Relaxed structures from a DFT study of atomic N adsorbed on Ru(0001) precovered with 3.1 Me-amd per nm²

They can include metastable forms and reference structures, such as a clean host or a free molecule. Learned potentials proposed many of the starting structures, and made any amorphous part.

A slab (C20H45N11Ru100), relaxed in rev-vdW-DF2 with the first 50 atoms held:
176
Lattice="13.5531 0 0 -6.7765 11.7373 0 0 0 25" pbc="T T F"
Ru 0 1.565 6
Ru 2.711 1.565 6
Ru 5.421 1.565 6
Ru 8.132 1.565 6
Ru 10.842 1.565 6
Ru -1.355 3.912 6
Ru 1.355 3.912 6
Ru 4.066 3.912 6
Ru 6.777 3.912 6
Ru 9.487 3.912 6
Ru -2.711 6.26 6
Ru 0 6.26 6
Ru 2.711 6.26 6
Ru 5.421 6.26 6
Ru 8.132 6.26 6
Ru -4.066 8.607 6
Ru -1.355 8.607 6
Ru 1.355 8.607 6
Ru 4.066 8.607 6
Ru 6.776 8.607 6
Ru -5.421 10.955 6
Ru -2.711 10.955 6
Ru 0 10.955 6
Ru 2.711 10.955 6
Ru 5.421 10.955 6
Ru 1.355 0.782 8.138
Ru 4.066 0.782 8.138
Ru 6.777 0.782 8.138
Ru 9.487 0.782 8.138
Ru 12.198 0.782 8.138
Ru 0 3.13 8.138
Ru 2.711 3.13 8.138
Ru 5.421 3.13 8.138
Ru 8.132 3.13 8.138
Ru 10.843 3.13 8.138
Ru -1.355 5.477 8.138
Ru 1.355 5.477 8.138
Ru 4.066 5.477 8.138
Ru 6.777 5.477 8.138
Ru 9.487 5.477 8.138
Ru -2.711 7.825 8.138
Ru 0 7.825 8.138
Ru 2.711 7.825 8.138
Ru 5.421 7.825 8.138
Ru 8.132 7.825 8.138
Ru -4.066 10.172 8.138
Ru -1.355 10.172 8.138
Ru 1.355 10.172 8.138
Ru 4.066 10.172 8.138
Ru 6.777 10.172 8.138
Ru 10.836 1.558 10.242
Ru 0.003 1.566 10.291
Ru 2.716 1.564 10.279
Ru 5.418 1.564 10.291
Ru 8.132 1.56 10.299
Ru -1.344 3.905 10.29
Ru 1.363 3.911 10.275
Ru 4.065 3.907 10.276
Ru 6.767 3.928 10.28
Ru 9.485 3.913 10.282
Ru -2.711 6.252 10.261
Ru 0 6.254 10.268
Ru 2.708 6.253 10.262
Ru 5.428 6.27 10.293
Ru 8.133 6.261 10.282
Ru -4.068 8.61 10.276
Ru -1.353 8.603 10.266
Ru 1.349 8.599 10.262
Ru 4.062 8.601 10.274
Ru 6.781 8.592 10.272
Ru -5.413 10.958 10.263
Ru -2.708 10.96 10.273
Ru -0.016 10.969 10.262
Ru 2.725 10.959 10.282
Ru 5.408 10.956 10.273
Ru 1.341 0.747 12.322
Ru 5.431 3.154 12.315
Ru 1.366 5.488 12.299
Ru 4.062 5.477 12.303
Ru 9.52 5.472 12.311
Ru -2.686 7.84 12.305
Ru -0.026 7.833 12.304
Ru -1.365 10.138 12.315
Ru 1.329 10.131 12.288
Ru -4.061 10.173 12.312
Ru 6.817 10.203 12.296
Ru 9.406 0.727 12.439
Ru 12.262 0.728 12.368
Ru 4.058 0.781 12.413
Ru 6.809 0.795 12.387
Ru 2.74 3.121 12.408
Ru 0.03 3.154 12.4
Ru 8.101 3.155 12.382
Ru 10.84 3.175 12.364
Ru -1.352 5.462 12.416
Ru 6.783 5.515 12.416
Ru 2.685 7.805 12.388
Ru 8.153 7.821 12.402
Ru 5.36 7.855 12.366
Ru 4.081 10.088 12.362
N 10.896 1.564 13.402
N 7.978 0.685 14.261
N 4.707 9.116 14.262
H 0.865 10.319 14.316
H 6.663 9.959 14.369
N 3.921 0.906 14.505
N 3.013 3.045 14.49
N 8.353 2.972 14.47
N -0.264 3.188 14.486
N -1.245 5.3 14.514
N 6.703 5.853 14.499
N 8.181 7.646 14.493
N 2.72 7.943 14.479
H 5.429 4.199 14.642
H 9.033 4.95 14.592
H 2.854 5.122 14.583
H -3.736 8.936 14.616
H -1.878 10.796 14.641
H 0.765 1.368 14.657
H 1.008 6.766 14.673
H -1.762 7.315 14.689
C 8.329 1.777 15.02
C 3.693 8.623 15.048
C 5.758 9.818 15.003
C 1.212 11.146 14.983
C -0.861 4.187 15.149
C 3.466 1.98 15.161
C 9.017 4.04 15.213
C 2.66 4.248 15.232
C 7.374 6.807 15.154
C 0.083 1.997 15.252
C 5.837 4.99 15.29
C -1.758 6.407 15.313
C 1.621 7.437 15.294
C -4.542 8.562 15.269
H 5.44 10.824 15.328
C -2.339 11.543 15.309
H 10.059 3.767 15.437
H 2.213 10.891 15.363
H 12.74 1.383 15.468
H 1.589 4.273 15.485
H -2.798 6.233 15.648
H 0.961 8.254 15.64
H -5.105 9.447 15.626
H 4.981 5.55 15.709
H 0.483 11.133 15.815
H 6.11 9.241 15.873
H -3.135 11.024 15.877
H 5.213 0.142 16.023
H 6.37 4.495 16.125
H -4.067 8.075 16.14
H 0.59 2.235 16.204
H 8.496 4.287 16.155
H 3.253 4.385 16.15
H -1.133 6.618 16.201
H 1.974 6.867 16.172
H 9.874 1.226 16.389
C 8.821 1.563 16.43
C 3.7 8.886 16.536
C -1.099 4.037 16.64
C 3.473 1.973 16.677
C 7.24 6.916 16.661
H 4.032 9.911 16.755
H -1.462 3.026 16.871
H 8.247 0.795 16.96
H 8.788 2.484 17.019
H -1.839 4.753 17.012
H 6.22 6.679 16.985
H 7.489 7.92 17.021
H 2.706 8.75 16.973
H 3.221 0.976 17.061
H 4.471 2.232 17.072
H 2.75 2.681 17.094
H 4.394 8.206 17.059
H -0.167 4.186 17.214
H 7.913 6.206 17.174

A slab (C20H45N11Ru100), relaxed in rev-vdW-DF2 with the first 50 atoms held:
176
Lattice="13.5531 0 0 -6.7765 11.7373 0 0 0 25" pbc="T T F"
Ru 0 1.565 6
Ru 2.711 1.565 6
Ru 5.421 1.565 6
Ru 8.132 1.565 6
Ru 10.842 1.565 6
Ru -1.355 3.912 6
Ru 1.355 3.912 6
Ru 4.066 3.912 6
Ru 6.777 3.912 6
Ru 9.487 3.912 6
Ru -2.711 6.26 6
Ru 0 6.26 6
Ru 2.711 6.26 6
Ru 5.421 6.26 6
Ru 8.132 6.26 6
Ru -4.066 8.607 6
Ru -1.355 8.607 6
Ru 1.355 8.607 6
Ru 4.066 8.607 6
Ru 6.776 8.607 6
Ru -5.421 10.955 6
Ru -2.711 10.955 6
Ru 0 10.955 6
Ru 2.711 10.955 6
Ru 5.421 10.955 6
Ru 1.355 0.782 8.138
Ru 4.066 0.782 8.138
Ru 6.777 0.782 8.138
Ru 9.487 0.782 8.138
Ru 12.198 0.782 8.138
Ru 0 3.13 8.138
Ru 2.711 3.13 8.138
Ru 5.421 3.13 8.138
Ru 8.132 3.13 8.138
Ru 10.843 3.13 8.138
Ru -1.355 5.477 8.138
Ru 1.355 5.477 8.138
Ru 4.066 5.477 8.138
Ru 6.777 5.477 8.138
Ru 9.487 5.477 8.138
Ru -2.711 7.825 8.138
Ru 0 7.825 8.138
Ru 2.711 7.825 8.138
Ru 5.421 7.825 8.138
Ru 8.132 7.825 8.138
Ru -4.066 10.172 8.138
Ru -1.355 10.172 8.138
Ru 1.355 10.172 8.138
Ru 4.066 10.172 8.138
Ru 6.777 10.172 8.138
Ru 10.837 1.564 10.238
Ru 0.001 1.572 10.282
Ru 2.696 1.575 10.266
Ru 5.437 1.566 10.279
Ru 8.126 1.56 10.287
Ru -1.353 3.909 10.29
Ru 1.368 3.919 10.28
Ru 4.064 3.907 10.275
Ru 6.757 3.908 10.269
Ru 9.487 3.911 10.287
Ru -2.719 6.249 10.284
Ru -0.008 6.242 10.278
Ru 2.707 6.262 10.276
Ru 5.428 6.261 10.265
Ru 8.14 6.258 10.283
Ru -4.066 8.598 10.27
Ru -1.362 8.609 10.271
Ru 1.362 8.617 10.262
Ru 4.07 8.591 10.258
Ru 6.777 8.61 10.26
Ru -2.701 10.945 10.277
Ru -5.419 10.956 10.266
Ru 0 10.959 10.3
Ru 2.703 10.951 10.273
Ru 5.431 10.961 10.28
Ru 1.352 0.755 12.323
Ru 4.024 0.756 12.284
Ru 8.045 3.143 12.306
Ru 1.37 5.494 12.312
Ru 6.763 5.461 12.31
Ru -2.706 7.833 12.307
Ru -0.017 7.811 12.286
Ru 5.442 7.83 12.299
Ru 2.695 7.863 12.349
Ru -4.086 10.184 12.306
Ru 6.802 10.193 12.314
Ru 6.799 0.75 12.441
Ru 9.435 0.739 12.365
Ru 12.279 0.743 12.364
Ru 2.754 3.139 12.382
Ru 5.393 3.137 12.395
Ru 0.054 3.16 12.4
Ru 10.83 3.181 12.37
Ru -1.348 5.452 12.412
Ru 4.081 5.496 12.375
Ru 9.443 5.466 12.421
Ru 8.123 7.822 12.405
Ru 1.382 10.115 12.367
Ru 4.111 10.129 12.371
Ru -1.389 10.178 12.407
N 10.842 1.556 13.381
N 3.999 3.097 14.245
H 0.529 7.439 14.247
N 2.057 8.907 14.22
H 3.996 0.961 14.342
N 6.873 0.383 14.529
N -0.09 3.278 14.497
N -1.155 5.349 14.506
N 4.154 5.401 14.456
N 9.022 5.513 14.495
N 8.133 7.664 14.495
N 3.982 10.16 14.477
N -1.496 10.428 14.496
H 0.955 1.469 14.641
H 8.439 1.752 14.642
H -1.842 7.308 14.597
H 4.542 7.449 14.603
H -3.15 9.142 14.571
H 9.954 3.646 14.711
H 7.7 9.7 14.665
H 5.801 11.141 14.755
C 1.007 8.181 14.932
C 4 1.85 15.01
C 4.09 4.223 15.034
C 2.921 9.612 15.023
C 8.446 6.537 15.141
C -0.639 4.3 15.16
C -0.709 11.274 15.177
C 7.764 1.221 15.323
C 0.416 2.172 15.297
C 9.332 4.334 15.299
C -1.628 6.48 15.291
C 4.396 6.585 15.272
H 0.22 8.839 15.329
C 7.635 8.788 15.281
C -2.564 9.781 15.252
C 4.885 10.927 15.325
H 11.218 0.165 15.595
H 3.102 1.738 15.64
H 4.904 1.762 15.631
H 8.418 3.795 15.599
H 6.575 8.658 15.567
H 1.415 7.544 15.742
H -3.263 10.518 15.692
H -0.399 1.605 15.784
H -2.561 6.268 15.836
H 7.206 1.985 15.902
H 5.302 6.473 15.892
H 3.537 6.814 15.929
H 8.393 0.641 16.022
H -0.877 6.838 16.019
H 1.119 2.511 16.082
H -2.187 9.137 16.071
H 9.892 4.586 16.219
H 8.233 8.964 16.194
H 5.159 10.379 16.244
C 4.16 4.081 16.534
C 2.655 9.742 16.504
C 8.13 6.388 16.616
C -0.665 4.256 16.674
H 1.589 9.651 16.737
C -0.797 11.27 16.691
H 5.152 3.705 16.842
H 7.697 5.397 16.814
H 3.416 3.363 16.904
H 3.006 10.71 16.882
H -1.007 3.273 17.026
H 3.991 5.036 17.039
H 7.419 7.143 16.962
H -1.798 11.595 17.018
H 0.346 4.414 17.089
H -1.326 5.015 17.102
H 3.187 8.957 17.07
H -0.657 10.255 17.095
H 6.715 0.19 17.161
H 9.038 6.471 17.239

A slab (C20H45N11Ru100), relaxed in rev-vdW-DF2 with the first 50 atoms held:
176
Lattice="13.5531 0 0 -6.7765 11.7373 0 0 0 25" pbc="T T F"
Ru 0 1.565 6
Ru 2.711 1.565 6
Ru 5.421 1.565 6
Ru 8.132 1.565 6
Ru 10.842 1.565 6
Ru -1.355 3.912 6
Ru 1.355 3.912 6
Ru 4.066 3.912 6
Ru 6.777 3.912 6
Ru 9.487 3.912 6
Ru -2.711 6.26 6
Ru 0 6.26 6
Ru 2.711 6.26 6
Ru 5.421 6.26 6
Ru 8.132 6.26 6
Ru -4.066 8.607 6
Ru -1.355 8.607 6
Ru 1.355 8.607 6
Ru 4.066 8.607 6
Ru 6.776 8.607 6
Ru -5.421 10.955 6
Ru -2.711 10.955 6
Ru 0 10.955 6
Ru 2.711 10.955 6
Ru 5.421 10.955 6
Ru 1.355 0.782 8.138
Ru 4.066 0.782 8.138
Ru 6.777 0.782 8.138
Ru 9.487 0.782 8.138
Ru 12.198 0.782 8.138
Ru 0 3.13 8.138
Ru 2.711 3.13 8.138
Ru 5.421 3.13 8.138
Ru 8.132 3.13 8.138
Ru 10.843 3.13 8.138
Ru -1.355 5.477 8.138
Ru 1.355 5.477 8.138
Ru 4.066 5.477 8.138
Ru 6.777 5.477 8.138
Ru 9.487 5.477 8.138
Ru -2.711 7.825 8.138
Ru 0 7.825 8.138
Ru 2.711 7.825 8.138
Ru 5.421 7.825 8.138
Ru 8.132 7.825 8.138
Ru -4.066 10.172 8.138
Ru -1.355 10.172 8.138
Ru 1.355 10.172 8.138
Ru 4.066 10.172 8.138
Ru 6.777 10.172 8.138
Ru 10.836 1.558 10.242
Ru 0.003 1.566 10.291
Ru 2.716 1.564 10.279
Ru 5.418 1.564 10.291
Ru 8.132 1.56 10.298
Ru -1.344 3.905 10.29
Ru 1.363 3.911 10.275
Ru 4.065 3.907 10.276
Ru 6.767 3.928 10.281
Ru 9.485 3.913 10.282
Ru -2.711 6.252 10.261
Ru 0 6.254 10.268
Ru 2.708 6.253 10.262
Ru 5.428 6.27 10.293
Ru 8.133 6.261 10.282
Ru -4.068 8.61 10.276
Ru -1.353 8.603 10.266
Ru 1.349 8.599 10.262
Ru 4.062 8.601 10.274
Ru 6.781 8.592 10.272
Ru -5.413 10.958 10.263
Ru -2.708 10.96 10.273
Ru -0.016 10.969 10.262
Ru 2.725 10.959 10.282
Ru 5.408 10.956 10.273
Ru 1.341 0.747 12.322
Ru 5.431 3.154 12.316
Ru 1.367 5.488 12.299
Ru 4.063 5.477 12.303
Ru 9.52 5.472 12.311
Ru -2.686 7.839 12.305
Ru -0.026 7.833 12.304
Ru -1.365 10.138 12.315
Ru 1.329 10.131 12.288
Ru -4.061 10.173 12.312
Ru 6.817 10.203 12.296
Ru 9.407 0.727 12.439
Ru 12.262 0.728 12.368
Ru 4.058 0.781 12.413
Ru 6.809 0.795 12.388
Ru 2.74 3.121 12.408
Ru 0.03 3.154 12.4
Ru 8.101 3.155 12.382
Ru 10.84 3.175 12.364
Ru -1.352 5.462 12.416
Ru 6.784 5.515 12.416
Ru 2.685 7.805 12.388
Ru 8.153 7.822 12.402
Ru 5.36 7.855 12.366
Ru 4.081 10.087 12.362
N 10.897 1.564 13.402
N 7.981 0.684 14.26
N 4.706 9.117 14.263
H 0.862 10.319 14.316
H 6.66 9.966 14.369
N 3.921 0.907 14.505
N 3.013 3.046 14.49
N 8.355 2.971 14.47
N -0.264 3.188 14.486
N -1.245 5.3 14.514
N 6.705 5.852 14.499
N 8.181 7.647 14.492
N 2.719 7.945 14.479
H 5.43 4.199 14.641
H 9.033 4.95 14.593
H 2.853 5.123 14.582
H -3.741 8.944 14.614
H -1.878 10.798 14.641
H 0.765 1.368 14.657
H 1.002 6.773 14.67
H -1.763 7.315 14.689
C 8.334 1.776 15.02
C 3.692 8.623 15.049
C 5.756 9.819 15.004
C 1.214 11.144 14.982
C -0.861 4.187 15.149
C 3.466 1.982 15.161
C 9.02 4.038 15.212
C 2.66 4.249 15.231
C 7.376 6.807 15.155
C 0.084 1.998 15.253
C 5.84 4.989 15.291
C -1.759 6.407 15.313
C 1.618 7.44 15.293
C -4.543 8.564 15.268
H 5.436 10.825 15.332
C -2.337 11.545 15.31
H 10.064 3.766 15.432
H 2.216 10.886 15.357
H 12.741 1.383 15.47
H 1.589 4.274 15.486
H -2.799 6.232 15.648
H 0.961 8.259 15.642
H -5.108 9.446 15.631
H 4.986 5.548 15.712
H 0.489 11.133 15.817
H 6.111 9.242 15.873
H -3.132 11.027 15.88
H 5.216 0.145 16.021
H 3.255 4.388 16.148
H 6.374 4.491 16.122
H -4.062 8.077 16.136
H 0.591 2.236 16.205
H 8.503 4.282 16.157
H -1.133 6.619 16.201
H 1.969 6.867 16.169
H 9.895 1.239 16.373
C 8.838 1.561 16.425
C 3.703 8.883 16.537
C -1.1 4.038 16.64
C 3.473 1.974 16.677
C 7.247 6.912 16.661
H 4.024 9.911 16.757
H -1.46 3.026 16.871
H 8.278 0.784 16.957
H 8.797 2.479 17.018
H -1.841 4.752 17.012
H 6.227 6.675 16.988
H 7.498 7.914 17.024
H 2.712 8.736 16.978
H 3.218 0.979 17.061
H 4.473 2.229 17.071
H 2.755 2.686 17.094
H 4.406 8.209 17.055
H -0.168 4.188 17.215
H 7.92 6.199 17.17

A slab (C20H45N11Ru100), relaxed in rev-vdW-DF2 with the first 50 atoms held:
176
Lattice="13.5531 0 0 -6.7765 11.7373 0 0 0 25" pbc="T T F"
Ru 0 1.565 6
Ru 2.711 1.565 6
Ru 5.421 1.565 6
Ru 8.132 1.565 6
Ru 10.842 1.565 6
Ru -1.355 3.912 6
Ru 1.355 3.912 6
Ru 4.066 3.912 6
Ru 6.777 3.912 6
Ru 9.487 3.912 6
Ru -2.711 6.26 6
Ru 0 6.26 6
Ru 2.711 6.26 6
Ru 5.421 6.26 6
Ru 8.132 6.26 6
Ru -4.066 8.607 6
Ru -1.355 8.607 6
Ru 1.355 8.607 6
Ru 4.066 8.607 6
Ru 6.776 8.607 6
Ru -5.421 10.955 6
Ru -2.711 10.955 6
Ru 0 10.955 6
Ru 2.711 10.955 6
Ru 5.421 10.955 6
Ru 1.355 0.782 8.138
Ru 4.066 0.782 8.138
Ru 6.777 0.782 8.138
Ru 9.487 0.782 8.138
Ru 12.198 0.782 8.138
Ru 0 3.13 8.138
Ru 2.711 3.13 8.138
Ru 5.421 3.13 8.138
Ru 8.132 3.13 8.138
Ru 10.843 3.13 8.138
Ru -1.355 5.477 8.138
Ru 1.355 5.477 8.138
Ru 4.066 5.477 8.138
Ru 6.777 5.477 8.138
Ru 9.487 5.477 8.138
Ru -2.711 7.825 8.138
Ru 0 7.825 8.138
Ru 2.711 7.825 8.138
Ru 5.421 7.825 8.138
Ru 8.132 7.825 8.138
Ru -4.066 10.172 8.138
Ru -1.355 10.172 8.138
Ru 1.355 10.172 8.138
Ru 4.066 10.172 8.138
Ru 6.777 10.172 8.138
Ru 10.831 1.558 10.245
Ru 0 1.569 10.293
Ru 2.712 1.564 10.28
Ru 5.417 1.564 10.286
Ru 8.135 1.559 10.295
Ru -1.346 3.905 10.293
Ru 1.363 3.912 10.279
Ru 4.06 3.896 10.276
Ru 6.769 3.921 10.272
Ru 9.489 3.914 10.281
Ru -2.713 6.256 10.259
Ru 0.001 6.253 10.27
Ru 2.703 6.262 10.269
Ru 5.431 6.269 10.264
Ru 8.138 6.258 10.26
Ru -4.053 8.614 10.266
Ru -1.35 8.605 10.268
Ru 1.361 8.598 10.276
Ru 4.067 8.6 10.301
Ru 6.77 8.603 10.26
Ru 5.409 10.947 10.289
Ru -5.421 10.952 10.262
Ru -2.707 10.961 10.271
Ru -0.013 10.968 10.264
Ru 2.733 10.959 10.293
Ru 1.335 0.732 12.321
Ru 5.436 3.147 12.31
Ru 1.366 5.488 12.306
Ru 4.049 5.463 12.285
Ru 9.507 5.486 12.309
Ru -2.685 7.837 12.306
Ru -0.024 7.837 12.308
Ru -1.361 10.141 12.314
Ru 1.317 10.141 12.29
Ru -4.067 10.18 12.307
Ru 6.805 10.197 12.31
Ru 9.397 0.742 12.45
Ru 12.255 0.736 12.367
Ru 4.056 0.782 12.41
Ru 6.805 0.803 12.382
Ru 2.729 3.111 12.416
Ru 0.022 3.16 12.405
Ru 8.088 3.173 12.373
Ru 10.829 3.191 12.375
Ru -1.36 5.471 12.412
Ru 6.777 5.516 12.353
Ru 2.678 7.829 12.408
Ru 5.445 7.76 12.369
Ru 8.168 7.856 12.376
Ru 4.09 10.079 12.414
N 10.887 1.576 13.405
N 6.152 6.591 14.227
N 7.967 0.747 14.266
H 4.619 5.134 14.26
H 0.975 10.369 14.361
N 3.935 0.903 14.502
N 2.94 3.007 14.511
N 8.183 3.05 14.462
N -0.298 3.206 14.486
N -1.292 5.312 14.506
N 8.05 7.888 14.467
N 2.57 8.089 14.497
N 4.234 9.707 14.501
H 2.261 4.972 14.614
H 8.477 5.113 14.602
H 0.937 6.778 14.595
H -1.819 10.815 14.63
H 6.014 10.806 14.6
H 0.706 1.374 14.674
H -1.768 7.335 14.7
H -3.721 8.947 14.676
C 8.174 1.87 15.037
C 5.119 5.853 14.951
C 7.02 7.295 15.029
C 1.228 11.231 15.02
C -0.937 4.187 15.136
C 3.455 1.959 15.167
C 3.376 8.924 15.165
C 0.014 2.006 15.253
C 2.508 4.152 15.305
C 8.488 4.231 15.263
C -1.833 6.41 15.298
C 1.501 7.452 15.26
C -4.599 8.684 15.287
C 5.211 10.461 15.276
C -2.285 11.557 15.301
H 12.658 1.41 15.443
H 4.345 6.507 15.38
H 2.224 11.052 15.448
H -2.9 6.26 15.549
H -5.076 9.63 15.606
H 9.489 4.162 15.721
H 5.545 5.201 15.738
H 0.78 8.19 15.66
H 4.769 11.374 15.721
H 0.468 11.196 15.82
H 1.606 3.945 15.901
H -3.06 11.027 15.888
H 5.269 0.177 16
H 3.294 4.511 15.992
H 7.736 4.393 16.058
H 1.881 6.849 16.108
H 5.678 9.863 16.076
H 0.495 2.23 16.224
H -1.266 6.579 16.232
H -4.246 8.137 16.179
C 8.455 1.702 16.509
C 6.793 7.364 16.519
H 9.39 1.134 16.647
C -1.28 3.989 16.599
C 3.515 1.957 16.68
C 3.262 8.984 16.677
H -1.7 2.984 16.752
H 5.725 7.356 16.766
H 7.236 8.269 16.949
H 7.657 1.134 17.009
H 4.545 2.155 17.029
H 8.563 2.662 17.02
H -2.014 4.72 16.951
H 7.251 6.496 17.027
H 2.218 9.169 16.97
H 3.223 0.978 17.082
H 2.861 2.711 17.125
H 3.548 8.025 17.142
H 3.879 9.773 17.115
H -0.389 4.07 17.246
